Task: estimate the DFT (r2SCAN) result for ScN in Fm-3m (in tension along [111], other stresses relaxed) (remark: not checked against measurements; approximate; only a few wavevectors were tested).
Answer: σ_true at first loss of stability (by phonon softening) 32.6 GPa and tensile engineering strain at first instability 7.9 %

Task: estimate the DFT (r2SCAN) result for CuI in F-43m (in tension along [110], other stresses relaxed) (remark: not checked against measurements; approximate; only a few wavevectors were tested).
Answer: σ_true at first loss of stability (by phonon softening) 4.73 GPa and tensile engineering strain at first instability 16.6 %